Computed values

- amorphous InGaZnO4 of low density (5.53 g/cm³), In atom (bonded to 5 O; 3.95 Å from the defect) at interstitial H (charge +1; as a hydroxyl; nearest metals Zn at 2.5 Å, Ga at 2.7 Å, In at 2.8 Å, Zn at 2.9 Å and Zn at 3.0 Å): LAK on r2SCAN geometries (remark: such values missed their lab check, which had only other elements; a learned potential made the glass) ¹¹⁵In quadrupolar coupling constant C_Q 300 MHz